Within r2SCAN+rVV10, Cl3Fe (No. 8) is found to have a magnetization M of 0.00 μB per atom.
PRuSc (No. 189) was studied in DFT (r2SCAN), where its cell volume per atom equals 14.9 Å^3/atom.
elpasolite Cs2KAlF6 (Fm-3m) was studied in hybrid DFT (HSE06), where its magnetization M equals 0.00 μB per atom.
LaZn3 (No. 63) was studied in DFT (PBE), where its shear modulus equals 21 GPa and its E equals 56 GPa.
Hf2KSe6 (No. 71) was studied in r2SCAN+rVV10, where its ρ equals 6.64 g/cm^3, its energy relative to competing phases equals -12 meV per atom, its atomisation energy per atom equals 4.70 eV per atom and its DOS at E_F equals 0.07 per eV per atom.
SiH3F3·H2O (No. 4) was studied in r2SCAN+D4, where its E_form equals -1.48 eV per atom.
Within r2SCAN+rVV10, NaLi2P (Fm-3m) is found to have a cell volume per atom of 14.9 Å^3/atom.
Within hybrid DFT (HSE06), CoMn3O4 (Pm) is found to have a computed band-gap energy of 1.59 eV.
Within r2SCAN+U, Cl6MnPb (No. 148) is found to have a cell volume per atom of 25.3 Å^3/atom.
K8Te7 (No. 187) was studied in DFT (PBE), where its computed band-gap energy equals 0.80 eV.
Within DFT (r2SCAN), Co4MnP (No. 129) is found to have a DOS at E_F of 0.521 per eV per atom.
Cd2Cs3F7 (No. 139) was studied in derived from the RPA on the volume (on PBEsol's orbitals), where its ρ_RPA equals 5.31 g/cm^3.
CuS2Br6 (P-1) was studied in r2SCAN+rVV10, where its magnetization M equals 0.00 μB per atom.
cubic perovskite CaCsH3 (gap: G0W0, wavelength: 589, thickness: 500) was studied in DFT (r2SCAN), where its computed E_P at the smallest direct gap equals 2.59 eV.
K2NbO6Os (No. 123) was studied in DFT (r2SCAN), where its cell volume per atom equals 12.2 Å^3/atom.
TlCu(CN)2 (P4/mmm) was studied in hybrid DFT (HSE06), where its cell volume per atom equals 22.1 Å^3/atom.